NbSi2(0001) (P6222)/InSe(0001) (R3m) interface by r2SCAN+rVV10 with HSE06 band edges (remark: this method failed a lab check: a barrier's change between two metals on one substrate) → electron barrier height -0.129 eV, hole barrier height 1.25 eV
LiBr(100) (Fm-3m)/BaSrTi2O6(110) (I4mm) [perovskite (100)] stack by r2SCAN+rVV10 with HSE06 band edges → valence band offset ΔEv (positive if lower in BaSrTi2O6) 0.742 eV, conduction band offset ΔEc (positive if lower in BaSrTi2O6) 3.57 eV